crystal & symmetry & system & method & remark & result \\
\hline
La3Pt4Zn4 & #12 & Ga incorporated on the Zn sublattice (Ga_Zn), 1 of 12 replaced & r²SCAN & - & density of states within about 0.4 eV of the Fermi level 0.498 states/eV per atom \\
Al2Ga2Se4TeS & P1 & - & PET-OMat-S+D3(BJ) (machine-learned potential) & - & transverse speed of sound in a polycrystal 2.136 km/s; elastic Debye temperature 234.0 K \\
BaPdZn2 & #63 & (001) surface plane, slab thickness = 3.8 Å & r²SCAN+SOC & - & work function 3.49 eV \\
PbCo2F6 & P-31m & neutral Pb-on-Co antisite, 27-atom cell & MVS & - & calculated widest gap near the Fermi level 1.294 eV; calculated gap between filled and empty levels 0.732 eV \\
ordered Mg0.4Cd0.4Zn0.2S & #8 & (010) surface plane, slab thickness = 4.0 Å & PBEsol & - & surface energy 0.44 J/m² \\
Mg4Rh5Ge & #123 & (110) surface plane, slab thickness = 4.3 Å & BLYP & - & density of states within about 0.2 eV of the Fermi level 1.311 states/eV per atom \\
RhSn2 & - & (101)-oriented film, approx. thickness 11 Å, Ge instead of the outermost Sn & r²SCAN & - & calculated band gap 0.00 eV \\
B2 WMo & Pm-3m & - & PBEsol & - & density of states within about 0.4 eV of the Fermi level 0.539 states/eV per atom \\
TaPt14Cu & #123 & Al incorporated on the Pt sublattice (Al_Pt) (site 5 of 5), doped with 3.57% aluminum & r²SCAN+SOC & - & density of states within about 0.4 eV of the Fermi level 0.852 states/eV per atom \\
Fe & - & (0001) film, about 8 Å thick, with Ag for the outermost Fe & PBEsol & - & calculated band gap 0.00 eV \\
CePtAl4Ge2 & R-3m & neutral Al interstitial, 32-atom cell & PBEsol & - & largest shift of a host atom 0.187 Å \\
ordered Cd0.6Hg0.4S0.4Te0.6 & #160 & (11-20) surface plane, slab thickness = 8.8 Å & r²SCAN & - & calculated smallest direct gap 1.391 eV \\
SrAuAg & P-6m2 & (11-20) surface, 9.4 Å film & r²SCAN & doubtful & work function 3.34 eV \\
ordered AlP0.5Sb0.5 & #122 & (110) surface plane, slab thickness = 6.2 Å & HSE12 & - & electron affinity 4.83 eV \\
CdSn3Zn2O6 & Pm & - & HSE06+D3 & - & calculated widest gap near the Fermi level 0.996 eV; calculated gap between filled and empty levels 0.996 eV \\
Mo6IrPt & #200 & neutral missing Mo atom (v_Mo), periodic cell with 32 atoms & r²SCAN & - & density of states within about 0.4 eV of the Fermi level 0.978 states/eV per atom \\
AgTl3Te2 & #14 & neutral Te-on-Tl antisite defect (Te_Tl) (8-fold site), 24-atom cell, chemical potentials of the pure elements & HSE06 & doubtful: it includes the strain energy of another functional's geometry & defect formation energy 1.41 eV \\
MgYPd4Sn2 & #166 & (11-20) surface plane, slab thickness = 4.6 Å & HSE06 & - & work function 3.52 eV \\
MgIn2Se4 & #82 & - & MGGAC & - & calculated widest gap near the Fermi level 2.590 eV; calculated gap between filled and empty levels 2.590 eV \\
Cu2SiO3 & #36 & (110) surface plane, slab thickness = 14.0 Å & PBEsol & - & ionization potential 5.89 eV \\
TiRh4Zn2Ga & #123 & neutral missing Zn atom (v_Zn) (site 2 of 2), periodic cell with 32 atoms & PBEsol & - & density of states within about 0.4 eV of the Fermi level 0.322 states/eV per atom \\
TiNb2Ru3 & #123 & (110) surface plane, slab thickness = 6.4 Å & r²SCAN & - & work function 4.50 eV \\
Pb6S2Se3Te & #2 & - & r²SCAN & - & lattice constant a 4.366 Å; lattice constant b 8.741 Å; lattice constant c 9.764 Å \\
YZn2Ga2 & I4/mmm & (100) surface, 10.1 Å film & HSE06 & doubtful & density of states within about 0.2 eV of the Fermi level 0.435 states/eV per atom \\
FePt4 & I4/m & (110) surface, 8.7 Å film & HISS & - & calculated band gap 0.00 eV \\
La2YNi2B2N3 & #139 & (100) surface plane, slab thickness = 3.6 Å & PBEsol & doubtful & density of states within about 0.2 eV of the Fermi level 0.459 states/eV per atom \\
Pd5Ag7 & #12 & (100) surface plane, slab thickness = 12.9 Å & PBEsol & - & work function 4.98 eV \\
Li4CaSb2 & #166 & - & HSE06 & - & volume 21.7 Å³ per atom \\
TiPdCuIn & #216 & neutral Ti-on-Cu antisite defect (Ti_Cu), 32-atom cell, chemical potentials of the pure elements & PET-OMAD-S (machine-learned potential) & - & defect formation energy 0.27 eV \\
SrLa2 & - & (110)-oriented film, approx. thickness 8 Å, Eu instead of the outermost Sr & PBEsol & - & work function 2.81 eV \\
antiperovskite Co3AlC & - & - & PBEsol & - & density of states within about 0.4 eV of the Fermi level 0.710 states/eV per atom \\
Hf5MnFe4 & P4/mmm & (110) surface, 8.8 Å film & PBEsol & - & density of states within about 0.2 eV of the Fermi level 0.910 states/eV per atom; spin polarisation near the Fermi level -43.94 %; largest spin moment on one atom 2.669 μB \\